DFT-r2SCAN run on ordered Cd0.4Hg0.4Zn0.2S (R3m) (remark: without LO-TO splitting) finished: highest optical phonon frequency at Γ = 323 cm-1
DFT-PBEsol run on AgZn2Zr3 (P4/mmm), (001) plane strained biaxially by -0.8% (remark: without LO-TO splitting) finished: highest optical phonon frequency at Γ = 189 cm-1